Calculated properties

With PET-OMat-S (machine-learned potential), we obtain for Pt3Sn (space group Pm-3m, cubic) (with the lattice vectors of VPt3) a lowest zone-centre optic mode frequency (negative when imaginary) of 114.3 1/cm.